Calculated properties

[r2SCAN] RhIr2Te6 in C2/m: electric field gradient Vzz at Rh = 2.13 ×10²¹ V/m², EFG asymmetry (Rh) = 0.73
[r2SCAN] YSbO4 in C2/c: electric field gradient Vzz at Y = -7.75 ×10²¹ V/m², EFG asymmetry (Y) = 0.06, electric field gradient Vzz at Sb = -8.90 ×10²¹ V/m², EFG asymmetry (Sb) = 0.60, Sb NQCC (absolute value) = 117 MHz, highest nuclear quadrupole resonance frequency of antimony = 33.0 MHz
[r2SCAN] YAu4Ga in No. 10: electric field gradient Vzz at Y = -3.69 ×10²¹ V/m², EFG asymmetry (Y) = 0.06, electric field gradient Vzz at Ga = 8.82 ×10²¹ V/m², EFG asymmetry (Ga) = 0.31, Ga NQCC (absolute value) = 36.5 MHz, highest nuclear quadrupole resonance frequency of gallium = 18.5 MHz
[r²SCAN+U] ZnNiMnF6 in No. 163: electric field gradient Vzz at Zn = 1.30 ×10²¹ V/m², EFG asymmetry (Zn) = 0.00, Zn NQCC (absolute value) = 3.82 MHz, highest nuclear quadrupole resonance frequency of zinc = 1.15 MHz, electric field gradient Vzz at Ni = 0.07 ×10²¹ V/m², EFG asymmetry (Ni) = 0.00